Within GGA-PBEsol, Cs2Pt3S2Se2 [Fmm2, #42] (uniaxial strain ε = +3% along [100]) is found to have a volume of 27.7 Å³ per atom.